With r²SCAN, we obtain for cubic K3U4O12 (Im-3m) a V/N of 16 Å³ per atom.

Calculations on CrTi15N8 (Imm2) (no spin) with r²SCAN yield a V/N of 12 Å³ per atom.